First-principles data

Q: What does r2SCAN-D4//ωB97X-D3(BJ) give for the gas-phase reaction Si(CH3)2(N(CH3)2)2 + SiCl(OSiH3)3 → SiCl(CH3)2(N(CH3)2) + Si(OSiH3)3(N(CH3)2) (second reactant: a molecular model of a chloride; surface modeled: silica) (remark: not checked against measurements; part of the path wasn't followed, so the barrier may be higher)?
A: The activation enthalpy at 298 K relative to the separated reactants on the singlet surface is 85.6 kJ mol⁻¹.

Task: estimate the ωB97M(2)//PBE0-D3(BJ) result for the gas-phase reaction InH2(OMe) → InH3 + HCHO (remark: not checked against measurements).
Answer: enthalpy of activation at 298 K (one step) 124.6 kJ mol⁻¹

Q: What does PBE0-D3(BJ)//ωB97X-D3(BJ) (ωB97X-V for some structures) give for the gas-phase reaction MoO2Br2 + Si(CH3)(OSiH3)3 → MoO(OSi(OSiH3)3)(CH3)Br2 (second reactant: a molecular model of a methyl; surface modeled: a low-k organosilicate) (remark: not checked against measurements; another of the model's groups binds in the highest saddle, which may lie too low)?
A: The activation enthalpy at 298 K relative to the separated reactants on the singlet surface is 124.0 kJ mol⁻¹.

Task: estimate the r2SCAN-D4//PBE0-D3(BJ) result for the gas-phase reaction AlMe3 + HF → AlMe2F + CH4 (remark: not checked against measurements; the reactants first form a complex; the barrier from the reactants' complex may be much higher).
Answer: one-step activation enthalpy at 298 K relative to the separated reactants -40.9 kJ mol⁻¹

Task: estimate the PBE0-D3(BJ) result for the gas-phase reaction Ru(tBu-amd)2(CO)2 + NH3 → Ru(NH2)(tBu-amd)(CO)2 + HtBu-amd (tBu-amd: N,N'-di-tert-butylacetamidinato) (remark: not checked against measurements; the saddle lies below the separated products; the barrier from the reactants' complex may be much higher).
Answer: one-step activation enthalpy at 298 K relative to the separated reactants 61.0 kJ mol⁻¹ and entropy change from separated reactants to the transition state of one step (298 K, 1 bar) -167 J/(mol K)

Task: estimate the PW6B95-D3(BJ)//ωB97X-D3(BJ) result for the gas-phase reaction HfCp2Cl2 + HOSiH2OSiH2OH → Hf(OSiH2OSiH2OH)Cp2Cl + HCl (second reactant: a molecular model of a pair of neighbouring silanols; surface modeled: silica) (remark: not checked against measurements; the saddle lies below the separated products; a proton relay through the neighboring OH wasn't searched, and can be far lower; a lower saddle may exist).
Answer: activation enthalpy at 298 K relative to the separated reactants on the singlet surface -16.1 kJ mol⁻¹

Task: estimate the ωB97M-V//PBE0-D3(BJ) result for the gas-phase reaction Zr(nPr)(OMe)3 → ZrH(OMe)3 + propene (remark: not checked against measurements).
Answer: enthalpy of activation at 298 K (one step) 125.7 kJ mol⁻¹, one-step free-energy barrier, ΔG‡, at T = 298 K and p = 1 bar 129 kJ mol⁻¹, one-step free-energy barrier, ΔG‡, at T = 500 K and p = 1 bar 131 kJ mol⁻¹ and one-step free-energy barrier, ΔG‡, at T = 700 K and p = 1 bar 132 kJ mol⁻¹

Q: What does r2SCAN-D4//ωB97M-V give for the gas-phase reaction cyclo[C(CH3)(SiH3)CHCHCHCH] → cyclo[CH(CH3)CHCHCHCH] + SiH2 (remark: the same calculation in ωB97M-V missed its lab check on main-group barriers; the saddle lies below the separated products)?
A: The activation enthalpy at 298 K (one step) is 255.2 kJ mol⁻¹.

Q: What does ωB97M(2)//PBE0-D3(BJ) give for the gas-phase reaction Bi(NiPr2)3 → Bi(NHiPr)(NiPr2)2 + propene (remark: not checked against measurements)?
A: The enthalpy of activation at 298 K (one step) is 238.4 kJ mol⁻¹.

Task: estimate the CCSD(T)//PBE0-D3(BJ) result for the gas-phase reaction PH2F → PH + HF (remark: not checked against measurements; the products need a change of spin).
Answer: enthalpy of activation at 298 K (one step) 309.8 kJ mol⁻¹

Q: What does r2SCAN-D4//PBE0-D3(BJ) give for the gas-phase reaction ZnMe(NMe2) → ZnHMe + MeN=CH2 (remark: not checked against measurements)?
A: The enthalpy of activation at 298 K (one step) is 160.7 kJ mol⁻¹.

Q: What does PBE0-D3(BJ)//ωB97X-D3(BJ) give for TiCl<sub>4</sub> + SiH(CH<sub>3</sub>)<sub>3</sub> → TiHCl<sub>3</sub> + SiCl(CH<sub>3</sub>)<sub>3</sub> (gas-phase ligand exchange) (remark: not checked against measurements)?
A: The activation enthalpy at 298 K relative to the separated reactants on the singlet surface is 88.6 kJ mol⁻¹.

Q: What does CCSD(T)//PBE0-D3(BJ) give for the gas-phase reaction TaEt5 + H2O → TaEt4(OH) + C2H6 (remark: not checked against measurements; the barrier from the reactants' complex may be much higher)?
A: The one-step activation enthalpy at 298 K relative to the separated reactants is 16.6 kJ mol⁻¹.

Task: estimate the PW6B95-D3(BJ)//ωB97X-D3(BJ) result for the gas-phase reaction MoF6 + Si(NH2)4 → Mo(NH2)F5 + SiF(NH2)3 (second reactant: a molecular model of an amino group; surface modeled: silicon nitride) (remark: not checked against measurements).
Answer: activation enthalpy at 298 K relative to the separated reactants on the singlet surface 8.7 kJ mol⁻¹

Task: estimate the CCSD(T)//PBE0-D3(BJ) result for the gas-phase reaction Se(NiPr2)2 → Se(NHiPr)(NiPr2) + propene (remark: not checked against measurements).
Answer: enthalpy of activation at 298 K (one step) 262.4 kJ mol⁻¹

Q: What does ωB97M(2)//PBE0-D3(BJ) give for the gas-phase reaction AsH3 + NH3 → AsH2(NH2) + H2 (remark: not checked against measurements; the barrier from the reactants' complex may be much higher)?
A: The one-step activation enthalpy at 298 K relative to the separated reactants is 249.6 kJ mol⁻¹.